Simulation summary

r²SCAN gives the recoil ejection of Se from the surface of WSe2 (monolayer) (50° off-normal (outward) kick at a random open azimuth on the outermost Se atom, 3-fold Se-W bonded to the surface, 1.51 nm² surface cell at 0 K) a mean Se-W bond length between it and the substrate before the kick of 2.53 Å, a net Bader charge of the kicked selenium atom prior to recoil of -0.50 e and a pre-recoil average Bader net charge of the tungsten atoms bonded to it of 0.99 e.